Calculated properties

AlTaO4 (Pnc2)
functional: HSE06@PBE
calculated energy gap: 5.62 eV

Cl2 Sb2 Sc1 Ta1 (No. 10), at p = 4 GPa
functional: DFT-PBE
calculated energy gap: 0.00 eV